Calculated properties

SiCl3N(CH3)2 on the Si/Ti-terminated C54 TiSi2(131) surface (a < b < c setting) by rev-vdW-DF2 (remark: this method missed its lab check) → adsorption energy E_ads (negative = bound) -1.19 eV, E_f vs. CH4(g), NH3(g), SiH4(g), HCl(g) and H2(g) -2.28 eV